{"compound": "In5Au3Sb", "space_group": "Imm2", "system": "(100) surface, 9.3 Å thick", "method": "PET-OMAD-S (machine-learned potential)", "E_surf [J/m2]": 0.6}
{"compound": "W3TaS5Se3", "space_group": "P3m1", "system": "neutral V(W) (site 1 of 3), supercell of 36 atoms", "method": "r2SCAN+D3(BJ)", "average outward displacement of the defect's nearest neighbors [Å]": 0.141, "largest displacement of a host atom [Å]": 0.338}
{"compound": "Os4Si3Ge", "space_group": "R3", "method": "HSE06", "density [g cm⁻³]": 13.92, "mean distance to the closest neighbouring atom [Å]": 2.381, "a-axis lattice constant [Å]": 6.732, "lattice constant c [Å]": 8.367, "mean Ge–neighbor distance (4 nearest neighbors) [Å]": 2.447, "mean Si–neighbor distance (4 nearest neighbors) [Å]": 2.402}
{"compound": "orthorhombic AlPdY", "system": "neutral Al(i), supercell of 24 atoms", "method": "TM", "DOS within ~0.4 eV of E_F [states/eV per atom]": 0.556}
{"compound": "W7Ag", "space_group": "Cmmm", "system": "(010) surface, 11.1 Å film", "method": "PBEsol", "calculated electronic band gap [eV]": 0.0}
{"compound": "CuNiZrSi2", "space_group": "I-4m2", "method": "r2SCAN", "DOS within ~0.2 eV of E_F [states/eV per atom]": 0.261}
{"compound": "Ag6Au8Pt", "space_group": "R-3", "system": "neutral Ag(Au) (next to 6 Ag and 7 Au), supercell of 30 atoms", "method": "LDA", "DOS within ~0.4 eV of E_F [states/eV per atom]": 0.275}
{"compound": "SnCu2MgSe4", "space_group": "Pmn2_1", "system": "(110) surface, 10.6 Å thick", "method": "HSE06", "EA [eV]": 3.9}